Simulation summary

Formula & Space group & System & Functional & Ionization energy [eV] & experimental value \\
\hline
zinc-blende InSb(110) surface & F-43m & 9.2 Å film & GGA-PBEsol & 4.58 & ionisation energy 4.77 eV (single crystal, (110) face, 300 K, p-type, 5e14 cm-3, photoelectric emission) \\